{"compound": "Hf2Pt3Mn3", "space_group": "Pmmm", "method": "MACE-MPA-0 (machine-learned potential)", "Voigt–Reuss–Hill shear modulus [GPa]": 78.62, "Hill-averaged Young's modulus [GPa]": 206.4, "Poisson's ratio from the Hill-averaged bulk and shear moduli": 0.313, "polycrystalline P-wave velocity [km/s]": 4.425, "S-wave velocity of the polycrystalline material [km/s]": 2.310, "θ_D from elastic constants [K]": 308.0}
{"compound": "Sc3Au2Ga", "space_group": "P4/mmm", "method": "SevenNet-l3i5 (machine-learned potential)", "Voigt–Reuss–Hill shear modulus [GPa]": 22.07, "Hill-averaged Young's modulus [GPa]": 61.61, "C11 [GPa]": 120.2, "C12 [GPa]": 91.59, "C13 [GPa]": 88.57, "C33 [GPa]": 110.1}
{"compound": "Nb6WSi", "space_group": "Pm-3", "method": "SevenNet-0 (machine-learned potential)", "Voigt–Reuss–Hill shear modulus [GPa]": 55.65, "Hill-averaged Young's modulus [GPa]": 152.8, "C11 [GPa]": 301.3, "C12 [GPa]": 149.9, "C44 [GPa]": 45.21, "Poisson's ratio from the Hill-averaged bulk and shear moduli": 0.373}
{"compound": "Nb3Ni4", "space_group": "I4/mmm", "method": "MACE-MPA-0 (machine-learned potential)", "Voigt–Reuss–Hill shear modulus [GPa]": 56.82, "Hill-averaged Young's modulus [GPa]": 152.3, "C11 [GPa]": 182.2, "C12 [GPa]": 151.4, "C13 [GPa]": 124.9, "C33 [GPa]": 279.5}
{"compound": "Cu2InGaSe4", "space_group": "I-4", "method": "DFT (PBEsol)", "Voigt–Reuss–Hill shear modulus [GPa]": 10.57, "Hill-averaged Young's modulus [GPa]": 27.76, "C11 [GPa]": 44.10, "C12 [GPa]": 35.22, "C13 [GPa]": 11.68}
{"compound": "FeSnNi6", "space_group": "P4/mmm", "method": "MACE-MPA-0 (machine-learned potential)", "Voigt–Reuss–Hill shear modulus [GPa]": 87.34, "Hill-averaged Young's modulus [GPa]": 226.8, "C11 [GPa]": 268.0, "C12 [GPa]": 144.4, "C13 [GPa]": 150.4, "C33 [GPa]": 259.6}
{"compound": "LaLuCl2Br4", "space_group": "C2", "method": "SevenNet-l3i5+D3(BJ) (machine-learned potential)", "Voigt–Reuss–Hill shear modulus [GPa]": 4.26, "Hill-averaged Young's modulus [GPa]": 11.24, "Poisson's ratio from the Hill-averaged bulk and shear moduli": 0.318}
{"compound": "FeCo5", "space_group": "Cmmm", "method": "EAM (force field)", "Voigt–Reuss–Hill shear modulus [GPa]": 53.72, "Hill-averaged Young's modulus [GPa]": 145.5, "Poisson's ratio from the Hill-averaged bulk and shear moduli": 0.355, "polycrystalline P-wave velocity [km/s]": 5.252, "S-wave velocity of the polycrystalline material [km/s]": 2.492, "θ_D from elastic constants [K]": 372.9}
{"compound": "Ta2TiMo5", "space_group": "I4/mmm", "method": "PET-MAD-S 1.6 (machine-learned potential)", "Voigt–Reuss–Hill shear modulus [GPa]": 69.80, "Hill-averaged Young's modulus [GPa]": 185.0, "C11 [GPa]": 264.7, "C12 [GPa]": 147.1, "C13 [GPa]": 114.7, "C33 [GPa]": 303.7}
{"compound": "K5AuBi2", "space_group": "R-3m", "method": "DFT (r2SCAN)", "Voigt–Reuss–Hill shear modulus [GPa]": 5.28, "Hill-averaged Young's modulus [GPa]": 14.30, "C11 [GPa]": 30.83, "C12 [GPa]": 13.35, "C13 [GPa]": 4.35}
{"compound": "tin(II) selenide", "space_group": "R-3m", "experimental value": "SnSe (α, Pnma): shear modulus 16 GPa, Young's modulus 39 GPa", "method": "rVV10", "Voigt–Reuss–Hill shear modulus [GPa]": 16.25, "Hill-averaged Young's modulus [GPa]": 40.90, "C11 [GPa]": 72.81, "C12 [GPa]": 25.49, "C13 [GPa]": 17.21, "C33 [GPa]": 26.02}
{"compound": "Ti3C2O", "space_group": "C2/m", "method": "MACE-MPA-0 (machine-learned potential)", "Voigt–Reuss–Hill shear modulus [GPa]": 156.8, "Hill-averaged Young's modulus [GPa]": 389.3, "Poisson's ratio from the Hill-averaged bulk and shear moduli": 0.241, "polycrystalline P-wave velocity [km/s]": 9.556, "S-wave velocity of the polycrystalline material [km/s]": 5.579, "θ_D from elastic constants [K]": 852.6}
{"compound": "Lu3O4At", "space_group": "P4/mmm", "method": "PET-MAD-S 1.6 (machine-learned potential)", "Voigt–Reuss–Hill shear modulus [GPa]": 41.96, "Hill-averaged Young's modulus [GPa]": 104.4, "C11 [GPa]": 200.2, "C12 [GPa]": 67.54, "C13 [GPa]": 11.92, "C33 [GPa]": 93.97}
{"compound": "TlErS2", "space_group": "P63/mmc", "method": "PET-OMat-S (machine-learned potential)", "Voigt–Reuss–Hill shear modulus [GPa]": 24.10, "Hill-averaged Young's modulus [GPa]": 61.63, "C11 [GPa]": 83.49, "C12 [GPa]": 28.03, "C13 [GPa]": 28.01, "C33 [GPa]": 82.00}
{"compound": "K2PdS2", "space_group": "Cmc21", "method": "PET-OMat-S (machine-learned potential)", "Voigt–Reuss–Hill shear modulus [GPa]": 13.05, "Hill-averaged Young's modulus [GPa]": 34.52, "Poisson's ratio from the Hill-averaged bulk and shear moduli": 0.323, "polycrystalline P-wave velocity [km/s]": 3.932, "S-wave velocity of the polycrystalline material [km/s]": 2.010, "θ_D from elastic constants [K]": 227.5}
{"compound": "Sc2ZrTaN4", "space_group": "P2/m", "method": "PET-OMat-S (machine-learned potential)", "Voigt–Reuss–Hill shear modulus [GPa]": 151.8, "Hill-averaged Young's modulus [GPa]": 374.1, "Poisson's ratio from the Hill-averaged bulk and shear moduli": 0.232, "polycrystalline P-wave velocity [km/s]": 7.553, "S-wave velocity of the polycrystalline material [km/s]": 4.462, "θ_D from elastic constants [K]": 654.3}